First-principles data

crystal, space group, system, theory, work function φ [eV]
Y₃C, No. 166, "(11-20)-oriented surface, 8.9 Å film", hybrid DFT (HSE06), 2.90